Calculated properties

Formula, Symmetry, Method, Barrier to sliding [meV/Å²]
Ag14Co17Mn4O42, P3, r2SCAN+U+rVV10, 0.85